DFT results

Within DFT (PBEsol), the neutral point defect Cu$_{W}$ (next to 4 Ag and 8 Al) in W$_{2}$Ag$_{2}$CuAl$_{3}$ (P4mm) (calculated in a cell of 32 atoms) is found to have a density of electronic states g(E) within roughly 0.4 eV on either side of the Fermi level of 0.569 states/eV per atom.
Within DFT (PBEsol), Pd$_{6}$NiIn$_{5}$ (Immm) is found to have an atomic volume of 16.4 Å3/atom.
Within HSE06+D3(BJ), the neutral point defect S$_{Mo}$ (next to 4 S and 2 Se) in MoVS$_{2}$Se$_{2}$ (Pm) (pure-element reservoirs, 24-atom supercell) (remark: doubtful: it includes the strain energy of another functional's geometry) is found to have a defect formation energy of 5.91 eV.
a (11$\bar{2}$0)-oriented Pd$_{2}$CuIn surface (P3m1) (8.7 Å thick film) was studied in r2SCAN meta-GGA, where its work function Φ equals 4.26 eV.
Within HSE06 hybrid DFT, a neutral Cu interstitial in WP2 (C2/m) (36-atom cell) (remark: doubtful: the average over energy may be far from the value at the Fermi level itself, and can even change the other way) is found to have a density of electronic states g(E) within roughly 0.4 eV on either side of the Fermi level of 0.189 states/eV per atom.
a (11$\bar{2}$0)-oriented LaAuAsH surface (P3m1) (8.7 Å thick film) was studied in HSE06 hybrid DFT, where its computed direct band gap equals 1.155 eV.
Within HSE06 hybrid DFT, the point defect Zn$_{Fe}$ in SrFe$_{2}$P$_{4}$ (I4/mmm) (1 out of 8) is found to have a density of electronic states g(E) within roughly 0.4 eV on either side of the Fermi level of 0.152 states/eV per atom, a spin polarisation of the electronic states near the Fermi level of 7.97 %, a M$_{tot}$ per cell of 16.12 μ_B and a maximum local spin moment of 2.828 μ_B.
Sb$_{4}$Se$_{3}$Te$_{3}$ (Immm) was studied in HSE06 hybrid DFT (remark: doubtful: it includes the strain energy of another functional's geometry), where its E$_{form}$ equals 0.05 eV/atom.
Within r2SCAN meta-GGA, Y$_{2}$S$_{2}$Se (Immm) is found to have a computed direct band gap of 2.617 eV.
Within rev-vdW-DF2, In3GaTe4 (Cm) is found to have a computed band gap E$_{g}$ of 0.00 eV.
Ti4MoRh11 (P4/mmm) (middle pair) was studied in HSE06 hybrid DFT, where its density of electronic states g(E) within roughly 0.4 eV on either side of the Fermi level equals 0.639 states/eV per atom.
Within DFT (PBEsol), a (100)-oriented Ba$_{2}$TiSe$_{4}$ surface (I4/mmm) (12.3 Å thick film) is found to have a surface formation energy of 0.45 J/m^2.